NOSc2 in C2/c
functional: DFT-r2SCAN
formation energy from the elements: -2.8 eV atom⁻¹

KLiP2O6 in P21/c
functional: DFT-r2SCAN
formation energy from the elements: -2.5 eV atom⁻¹

Ba4CGaN5 in P21/c
functional: DFT-r2SCAN
formation energy from the elements: -0.8 eV atom⁻¹

AcBr6LiNa2 in R3
functional: r2SCAN+rVV10
formation energy from the elements: -1.9 eV atom⁻¹

LaYRh2In4 in Amm2
functional: DFT-r2SCAN
formation energy from the elements: -0.7 eV atom⁻¹

PtTiO4 in I41md
functional: DFT-r2SCAN
formation energy from the elements: -2.0 eV atom⁻¹

ordered Zr0.2Ti0.8Co in P4/mmm
functional: DFT-r2SCAN
formation energy from the elements: -0.4 eV atom⁻¹

HfPd2Zn in Pmmn
functional: DFT-r2SCAN
formation energy from the elements: -0.7 eV atom⁻¹